Calculated properties

- clean GaN(10-10), surface Ga atom (bonded to 3 N, and to Cl of the adsorbate; 0.2 Å below the adsorbate-free surface's top heavy atom; one of 3 alike) beside reacted Si2Cl6 (split into Cl4Si2 (on Ga and N) and 2 × Cl (on Ga)), surface concentration Γ = 1.01 nm⁻²: PBEsol ΔSCF on r2SCAN+rVV10 geometries (remark: its lab check passed, but had no case like this; its calibration, in a metal, may not carry over; other products may be lower) core-level Ga 2p3/2 binding energy (from the vacuum level of the adsorbate-free surface, calibrated to one measured line) 1121.91 eV
- bare (010) face of beta-Ga₂O₃, surface Ga atom (bonded to 3 O, and to Cl of the adsorbate; level with the adsorbate-free surface's top heavy atom) beside reacted BCl3 (split into BCl2 (on Ga and O) and Cl (on Ga)), surface concentration Γ = 0.73 nm⁻²: PBEsol ΔSCF on r2SCAN+rVV10 geometries (remark: its lab check passed, but had no case like this; the surface is metastable, as it has a lower form; its calibration, in a metal, may not carry over; other products may be lower) core-level Ga 2p3/2 binding energy (from the vacuum level of the adsorbate-free surface, calibrated to one measured line) 1123.95 eV